Computed values

formula, symmetry, system, method, length of the most stretched Ge–Ge bond at 10% compressive strain [Å], length of the most stretched Ge–Ge bond at 12% compressive strain [Å], length of the most stretched Ge–Ge bond at 14% compressive strain [Å], length of the most stretched Ge–Ge bond at 16% compressive strain [Å], length of the most stretched Ge–Ge bond at 17.4% compressive strain [Å], length of the most stretched Ge–Ge bond at 18% compressive strain [Å]
cubic germanium, Fd-3m, "compression ∥ [111], all other σij = 0", r2SCAN, 2.446, 2.449, 2.453, 2.457, 2.463, 2.467